First-principles data

Formula; Symmetry; System; Theory; Remark; Result; experimental value
ordered MgSe0.2S0.8; #139; -; strained cells' stresses (r2SCAN+rVV10); -; longitudinal modulus, as AMSET was given it 153 GPa; -
AgPb4; Ccce; -; r2SCAN, with independent particles; -; "film's extinction coefficient k at 193 nm 1.71; film's refractive index n at 193 nm 0.54"; -
Ti2ZrO; #65; -; DFT-r2SCAN; -; "ratio of the second-greatest to the greatest of the three principal plasma energies 0.88; share of sunlight that a flat surface absorbs 43 %; transmittance of daylight through a film 10 nm thick 19 %; plasmonic quality −ε1/ε2 at 633 nm 0.01; reflectance at 633 nm 58 %; contrast of the reflectance between polarisations at 633 nm 6 points"; -
CaLaMgTaO6; Pc; -; DFT-r2SCAN; -; lattice thermal conductivity in its best direction at 300 K by the Boltzmann equation in r2SCAN 3.69 W/(m K); -
LiEr4Ge4; Pnma; (021) surface; DFT-r2SCAN; -; surface energy 1.26 J/m2; -
MgFe2Mo2O8Cl2; C2/m; -; r2SCAN+U; -; "largest atomic moment 3.40 μB; magnetisation 0.00 T; lead of parallel spins over the best other order -18 meV per magnetic atom"; -
V5SiB2; I4/mcm; wavelength: 430, thickness: 10; r2SCAN, for the best-conducting or the mean polarisation; above a zero of ε1 at 0.42 eV that is too damped to count; energy of the lowest plasmon for the best-conducting or the mean polarisation 22.36 eV; -
ErLiCl4; #13; -; r2SCAN+rVV10; -; energy of formation -2.49 eV/atom; -
(101) CdPd2Ca2 surface; #15; -; DFT-r2SCAN; -; surface energy 0.80 J/m2; -
potassium tetrafluoroaluminate; #11; -; DFT-HSE06; -; theoretical band gap 9.42 eV; -
Sr2Sn; Pnma; -; r2SCAN+rVV10; -; "lattice thermal conductivity along a at 300 K by the Boltzmann equation in r2SCAN 1.13 W/(m K); lattice thermal conductivity along b at 300 K by the Boltzmann equation in r2SCAN 1.21 W/(m K); lattice thermal conductivity along c at 300 K by the Boltzmann equation in r2SCAN 1.18 W/(m K); free path beyond which half of the heat is carried at 300 K by the Boltzmann equation in r2SCAN 12.0 nm; mean lattice thermal conductivity with one isotope of each element at 300 K by the Boltzmann equation in r2SCAN 1.18 W/(m K); share of the heat-carrying phonons' scattering that is by four-phonon collisions at 300 K by the Boltzmann equation in r2SCAN 8.2 %"; -
Sn4Pd3; #12; -; DFT-PBEsol; -; energy of formation -0.50 eV/atom; -
HgSi8S; #160; -; r2SCAN+rVV10; -; net moment 0.00 μB/atom; -
Ir9La2B6; #191; -; DFT-r2SCAN; -; volume 14.2 Å³/atom; -
Al2InF9; #165; -; DFT-r2SCAN; -; theoretical least direct gap 6.71 eV; -
(210) SnCoSc surface; #62; -; DFT-r2SCAN; -; surface energy 1.40 J/m2; -
IrNa4O4; #87; -; DFT-r2SCAN; -; "free path beyond which half of the heat is carried at 300 K by the Boltzmann equation in r2SCAN 18.5 nm; share of the heat-carrying phonons' scattering that is by four-phonon collisions at 300 K by the Boltzmann equation in r2SCAN 12.4 %"; -
TiLiO2; #141; temperature: 300; self-consistent phonons (a learned potential corrected by r2SCAN, on DFT's structure as the potential relaxed it when warm); -; "lowest static frequency in the superlattice at 300 K by SCPH in a potential corrected to r2SCAN 116 cm⁻¹; static frequency of the softest mode that doubles the cell at 300 K by SCPH in a potential corrected to r2SCAN 137 cm⁻¹; static frequency of the lowest optical mode at Γ at 300 K by SCPH in a potential corrected to r2SCAN 177 cm⁻¹; anharmonicity σ, with zero-point motion, at 300 K by SCPH in a potential corrected to r2SCAN 0.25; volume at 300 K by SCPH in a potential corrected to r2SCAN 8.79 Å³ per atom; vibrational free energy at 300 K by SCPH in a potential corrected to r2SCAN 54.4 meV per atom"; -
Ca2Zr3O8; C2/m; -; DFT-r2SCAN; -; "share of the positive part of the expansion at 300 K that modes with a negative Grüneisen parameter cancel, by r2SCAN 2 %; mean linear thermal expansion at 300 K in the full quasi-harmonic approximation by r2SCAN 7.8 10⁻⁶/K"; -
spinel CdFe2O4; Fd-3m; -; r2SCAN+U; -; "density 5.75 g/cm³; energy above competing phases 15 meV/atom"; density 5.898 g/cm³ (cubic spinel, ceramic, 298 K, X-ray density)
PbSrO2; #15; -; DFT-HSE06; -; theoretical least direct gap 2.24 eV; -
Sr3GeO5; P4/ncc; (100) surface; DFT-r2SCAN; -; surface energy 1.00 J/m2; -
zincblende zinc sulfide; -; -; DFT-r2SCAN; -; lattice thermal conductivity in its best direction at 300 K by the Boltzmann equation in r2SCAN 36.10 W/(m K); -
Mg3N2; Ia-3; -; G0W0 from r2SCAN; -; theoretical least direct gap by G0W0, before the exciton 3.32 eV; -
Ni4Sc3Ge2Si2; #71; -; DFT-r2SCAN; -; "density 5.91 g/cm³; energy above competing phases 75 meV/atom; cohesive energy 5.12 eV/atom; states at Fermi level 0.54 per eV per atom"; -
AlGa2Te3; #12; -; Boltzmann equation in r2SCAN+rVV10; -; "share of the lattice thermal conductivity that is tunnelling between modes at 300 K by the Boltzmann equation in r2SCAN 0.87 %; mean width of the phonons, as a share of their frequency, at 300 K by the Boltzmann equation in r2SCAN 0.87 %"; -
low cristobalite (silica); -; -; r2SCAN+rVV10; -; "shear modulus 42 GPa; Young's modulus 71 GPa"; shear modulus 39.1 GPa (α-cristobalite, 298 K, isotropic average), Young's modulus 65 GPa (low cristobalite, 296 K)
Sc3Ge7; #65; -; anisotropic Eliashberg theory in r2SCAN; -; superconducting temperature by anisotropic Eliashberg theory in r2SCAN, with any correction for spin-orbit coupling 1.5 K; -
La2TeS2; P-3m1; -; HSE06+D3; -; volume 28.8 Å³/atom; -
Cu2BaO2; #141; -; r2SCAN+rVV10 with independent particles and HSE06's gap, at long wavelengths; -; "long-wave birefringence by independent particles 0.026; long-wave refractive index by independent particles 2.25"; -
Mo5SiB2; I4/mcm; (001) surface; DFT-r2SCAN; -; surface energy 2.83 J/m2; -
ordered ZnSe0.25S0.75; #121; temperature: 900, bands: hse06, carriers: electrons, doping: 19; perturbation theory (r2SCAN); -; electronic permittivity, as AMSET was given it 5.7; -